Task: estimate the PET-OMat-S (machine-learned potential) result for TiNb3Co7Cu [R3m].
Answer: E_f -0.2 eV atom⁻¹

Q: What does r²SCAN give for Rb4PtAs2 [R-3m]?
A: The E_f is -0.5 eV atom⁻¹.

Task: estimate the BEEF-vdW result for CoCu4Al2 [I4mm].
Answer: E_f 0.0 eV atom⁻¹

Task: estimate the N12 result for Sc4Ir2Zn [R-3m].
Answer: E_f -0.6 eV atom⁻¹

Q: What does N12 give for VNi5 [Cmmm]?
A: The E_f is -0.2 eV atom⁻¹.

Q: What does PBEsol give for BaNa2HfSe4 [I-42m]?
A: The E_f is -1.4 eV atom⁻¹.

Task: estimate the RPA@r2SCAN result for Zr4CrAlN2 [P-6m2] (remark: doubtful: it includes the strain energy of another functional's geometry).
Answer: E_f -0.9 eV atom⁻¹

Q: What does r²SCAN give for W2CoAg4Cu [P4/mmm]?
A: The E_f is 0.9 eV atom⁻¹.